| compound | symmetry | method | remark | result |
|---|---|---|---|---|
| ZrPt3B | Pm-3m | GGA-PBEsol | doubtful: the cell is unstable against strain in DFT | stiffness matrix element C11 327.1 GPa; stiffness matrix element C12 171.4 GPa; stiffness matrix element C44 -54.86 GPa |
| Sr2In2PAs | P-6m2 | GGA-PBEsol | doubtful: the cell is unstable against strain in DFT | stiffness matrix element C11 39.84 GPa; stiffness matrix element C12 62.17 GPa; stiffness matrix element C13 24.99 GPa; stiffness matrix element C33 43.33 GPa; stiffness matrix element C44 15.77 GPa |
| PtRhAl2 | Fm-3m | GGA-PBEsol | doubtful: the cell is unstable against strain in DFT | stiffness matrix element C11 174.2 GPa; stiffness matrix element C12 224.8 GPa; stiffness matrix element C44 105.3 GPa |
| CaAg2Te2 | P-3m1 | PET-OMat-S (machine-learned potential) | - | stiffness matrix element C11 61.80 GPa; stiffness matrix element C12 34.20 GPa; stiffness matrix element C13 30.48 GPa; stiffness matrix element C33 60.70 GPa; stiffness matrix element C44 -0.62 GPa |